Calculated properties

SnSi9 (I-4); r²SCAN; volume 21.3 Å³ per atom